Simulation summary

| crystal | symmetry | case | measured | functional | result |
|---|---|---|---|---|---|
| Ti₂SiGeO₈ | Immm, orthorhombic | - | - | r²SCAN | average bond length from Si to its 6 closest atoms 1.810 Å |
| tungsten molybdenum telluride WMoTe₄ | Pmn2₁, orthorhombic | - | - | PBE+D3(BJ) | a-axis length 3.485 Å; cell parameter along the b axis 6.295 Å; c lattice constant 13.40 Å; mass density 8.923 g/cc; nearest-neighbor distance averaged over all atoms 2.737 Å; mean layer spacing 6.702 Å |
| B3 AlSb(110) slab | - | 8.7 Å thick | electron affinity = 3.65 eV (single crystal, (110) face, photoelectric threshold minus gap) | HSE | CBM depth below vacuum 3.91 eV |
| Ni-Al compound NiAl | R3̄m, rhombohedral | (101̄0) slab, 8.7 Å thick | - | EAM (force field) | specific surface energy 1.69 J/m^2 |